DFT results

[rev-vdW-DF2] AsAuClSc (P3m1), constrained to the AuInAsCl lattice (remark: doubtful): near-Fermi-level density of states (DOS, window half-width ≈ 0.2 eV) = 0.707 states/eV per atom, ⟨vF⟩ = 1.382 10⁵ m/s
[DFT-PBEsol] B2 MnNi: near-Fermi-level density of states (DOS, window half-width ≈ 0.2 eV) = 0.762 states/eV per atom, ⟨vF⟩ = 3.456 10⁵ m/s, spin polarisation of the electronic states near the Fermi level = -65.03 %, largest atomic spin magnetic moment = 3.428 μB, isotropically averaged Drude plasma energy = 5.588 eV, orientation-averaged ρλ product = 7.691 10⁻¹⁶ Ω m²
[DFT (r2SCAN)] MoB (I41/amd), -3.6% biaxial strain in the (110) plane: near-Fermi-level density of states (DOS, window half-width ≈ 0.2 eV) = 0.296 states/eV per atom, elastic strain energy = 67.16 meV per atom, avg. in-plane stress (+ = tension) = -30.84 GPa
[DFT (r2SCAN)] CsCl-type AlRu, pressure: 3 GPa: near-Fermi-level density of states (DOS, window half-width ≈ 0.2 eV) = 0.743 states/eV per atom, ⟨vF⟩ = 5.904 10⁵ m/s, m.p. = 2810 K [measured: AlRu (Pm-3m) at ambient pressure: melting point = 2050 °C]
[DFT-PBEsol] Cd2HfO6Zr (Fm-3m) (remark: doubtful): near-Fermi-level density of states (DOS, window half-width ≈ 0.2 eV) = 0.067 states/eV per atom
[DFT-PBE] NbSi6Ti2 (C222), uniaxial [010] strain of +0.75%: near-Fermi-level density of states (DOS, window half-width ≈ 0.2 eV) = 0.311 states/eV per atom, elastic strain energy = 0.734 meV per atom, uniaxial stress (+ tensile, − compressive) = 2.390 GPa
[DFT-PBEsol] AlCoCuTa (Pmm2): near-Fermi-level density of states (DOS, window half-width ≈ 0.2 eV) = 0.642 states/eV per atom, ⟨vF⟩ = 3.384 10⁵ m/s
[DFT (LDA)] Si2TiZr (Pmm2), pressure: 5 GPa: near-Fermi-level density of states (DOS, window half-width ≈ 0.2 eV) = 0.490 states/eV per atom, ⟨vF⟩ = 4.978 10⁵ m/s